First-principles data

At the DFT-r2SCAN level, Si on the Mg site (SiMg) (4-fold site) in Mg2Mo3O8 (P6_3mc) (1 in every 4 substituted) (remark: doubtful: this method may have relaxed the cell to another structure than the given one) shows a lattice parameter a of 5.686 angstrom, a c-axis length of 10.34 angstrom, an average nearest-neighbor distance at the 4-coordinate dopant site of 1.648 angstrom and a ΔV_atom/V_atom of -2.406 %. At the DFT-r2SCAN level, Ta on the Cd site (TaCd) in Cu2CdSnTe4 (I-42m) (1 in every 4 substituted) (remark: doubtful) shows a substitutional energy of 1.92 eV. According to WC, a (100)-oriented surface of CaNi2Ga2 (P4/nmm) (d_slab = 6.2 Å) has a specific surface energy of 1.41 J/m2. At the r2SCAN+SOC level, the (10-10) surface of Sc3Rh2PdGa3 (P-62m) (12.4 Å film) (remark: doubtful) shows a density of states N(E) averaged over approximately E_F ± 0.2 eV of 0.695 states/eV per atom. According to DFT-r2SCAN, the (100) surface of stannite Cu2CdSiTe4 (I-42m) (15.2 Å film) has a calculated VBM–CBM gap of 0.75 eV. According to DFT (LDA), RhCo (P4/mmm) has a density of states N(E) averaged over approximately E_F ± 0.2 eV of 1.790 states/eV per atom, an average v_F of 3.247 10⁵ m/s, a spin polarisation in the vicinity of the Fermi level of -2.96 % and a largest local spin magnetic moment μ_spin of 1.250 μB. According to DFT-HSE06, Hg3STe2 (Cm) has a volume per atom of 32.1 A^3/atom. At the DFT-HSE06 level, a (001)-oriented surface of Sc5TiIn6 (Immm) (d_slab = 19.9 Å) shows a calculated VBM–CBM gap of 0.00 eV.